Calculated properties

crystal & symmetry & case & functional & remark & result \\
\hline
Al$_4$GaN$_2$As$_3$ & R3m, No. 160 & biaxially strained by +1.5% in the (0001) plane, cell otherwise fixed & r2SCAN+SOC & - & electronic DOS in a window of about ±0.2 eV centered on the Fermi energy 0.034 states/eV per atom; strain energy E$_s$ 5.286 meV per atom; mean biaxial stress (tension positive) 3.137 GPa \\
Ga5AlSb6 & P31m & - & GGA-PBEsol & - & G$_{Hill}$ 30.20 GPa; Young's modulus (Voigt–Reuss–Hill average) 75.82 GPa; elastic constant C$_{11}$ 96.37 GPa; elastic constant C$_{12}$ 34.14 GPa; elastic constant C$_{13}$ 23.29 GPa; elastic constant C$_{33}$ 110.9 GPa \\
Cs2Na2OAt2 & I4/mmm & - & SG4 & - & calculated VBM–CBM gap 1.2 eV \\
WTiGeSi3 & P4/mmm & - & PET-OMAD-S (machine-learned potential) & - & G$_{Hill}$ 109.9 GPa; Young's modulus (Voigt–Reuss–Hill average) 269.0 GPa; elastic constant C$_{11}$ 247.8 GPa; elastic constant C$_{12}$ 145.4 GPa; elastic constant C$_{13}$ 91.22 GPa; elastic constant C$_{33}$ 311.8 GPa \\
Rh2CuAl & Fm-3m & - & HSE & - & calculated VBM–CBM gap 0.0 eV \\
Nb$_2$O$_2$IBr$_3$ & P1, No. 1 & uniaxial [010] strain of +2% & CHGNet 0.3.0+D3(BJ) (machine-learned potential) & without LO-TO splitting & highest Γ-point phonon frequency 425 cm⁻¹ \\
Cu$_2$Al$_3$ & I4/mmm, No. 139 & pressure: 4 GPa & GGA-PBEsol & - & lowest zone-centre optic mode frequency (negative when imaginary) 103.6 cm⁻¹ \\
ZrInSn & Cmcm & - & GGA-PBEsol & - & incompressibility 94 GPa \\
CdZn$_3$As$_4$P$_4$ & P1, No. 1 & - & GGA-PBEsol & - & ΔH$_f$ -0.1 eV atom⁻¹ \\
TiZr$_2$Zn$_3$N$_6$ & P31m, No. 157 & - & HSE & - & calculated VBM–CBM gap 2.9 eV \\
PbSi$_3$CGe$_3$ & Pmm2, No. 25 & (100) in-plane biaxial strain of +1.2% & GFN1-xTB (tight binding) & without LO-TO splitting & highest Γ-point phonon frequency 714 cm⁻¹ \\
Pd$_3$Ge & I4/mcm, No. 140 & - & r²SCAN & - & ρ(300 K) 41 μΩ-cm \\
Pb$_7$Ge$_4$Si & P3m1, No. 156 & - & HSEsol+SOC & - & mean atomic volume 32 Å3/atom \\
Zn$_2$NiCo & I4/mmm, No. 139 & - & r²SCAN & - & mean atomic volume 11 Å3/atom \\
Al$_4$Cu$_4$Mo$_3$V & I4mm, No. 107 & pressure: 4 GPa & GGA-PBEsol & - & mean atomic volume 13 Å3/atom \\
Au$_3$Ca$_2$Si & R$\bar{3}$m, No. 166 & - & PET-MAD-S 1.6 (machine-learned potential) & without LO-TO splitting & highest Γ-point phonon frequency 240 cm⁻¹ \\
ZnSc$_2$ & I4/mmm, No. 139 & - & r²SCAN & - & electronic DOS in a window of about ±0.2 eV centered on the Fermi energy 1.233 states/eV per atom; mean Fermi speed 2.040 10⁵ m/s; direction-averaged ω$_p$ 2.825 eV; in-plane Drude plasma frequency 2.611 eV; ω$_p$ ∥ c 3.209 eV; ρ × λ (directional average) 17.45 10⁻¹⁶ Ω m² \\
Co3Pt3Ni2 & Fmmm & - & LDA & doubtful: it includes the strain energy of another functional's geometry & excess enthalpy over a mechanical mixture of Pm$\bar{3}$m Co$_3$Ni and Pm$\bar{3}$m Pt$_3$Ni 3.64 meV per atom \\
TaRhCoZn & I-4m2 & - & HSE & - & ΔH$_f$ -0.3 eV atom⁻¹ \\
MgRbAs$_3$O$_6$ & R3, No. 146 & - & r²SCAN & - & ρ 3.507 g/cm³; avg. NN distance r$_{NN}$ 1.858 angstrom; a 9.480 angstrom; lattice parameter c 7.856 angstrom; mean As-site bond distance (CN = 2) 1.746 angstrom \\
CrCu$_2$S$_4$ & I$\bar{4}$2m, No. 121 & pressure: 4 GPa & HISS & - & calculated direct band gap 1.572 eV \\
InAg$_2$Zr & F$\bar{4}$3m, No. 216 & - & SCAN & - & electronic DOS in a window of about ±0.2 eV centered on the Fermi energy 0.450 states/eV per atom; mean Fermi speed 4.945 10⁵ m/s \\
InGa3AlN5 & R3m & +0.8% biaxial strain in the (0001) plane & PET-OMat-S (machine-learned potential) & without LO-TO splitting & highest Γ-point phonon frequency 740 cm⁻¹ \\
AlB4N4P & R3m & +2.4% shear strain between [11-20] and [1-100] & HSE & - & strain energy E$_s$ 2.833 meV per atom; stress in shear 4.786 GPa \\
ScSbSe & I4/mmm, No. 139 & - & HSE12s & - & mean atomic volume 23 Å3/atom \\
Al$_2$Na$_6$As$_3$P & Cm, No. 8 & - & r²SCAN & - & lowest zone-centre optic mode frequency (negative when imaginary) 59.35 cm⁻¹; mean high-frequency relative permittivity 6.233; directionally averaged long-wavelength refractive index 2.497 \\
AgHg2Cu3 & P-3m1 & - & PET-OMat-S (machine-learned potential) & - & lowest zone-centre optic mode frequency (negative when imaginary) 49.85 cm⁻¹ \\
rhombohedral NiS & - & - & LDA & - & electronic DOS in a window of about ±0.2 eV centered on the Fermi energy 0.452 states/eV per atom \\
BeBaSbH & P3m1, No. 156 & - & DD-r2SCANH & - & calculated direct band gap 2.798 eV \\
AgLiO & F$\bar{4}$3m, No. 216 & - & rSCAN & - & mean atomic volume 13 Å3/atom \\
ScGa$_5$InN$_7$ & R3m, No. 160 & - & GGA-PBEsol & - & effective mass of electrons 0.16 m₀ \\
wolframite-type MoMgO$_4$ & P2/c, No. 13 & - & GGA-PBEsol & - & effective mass of electrons 1.78 m₀ \\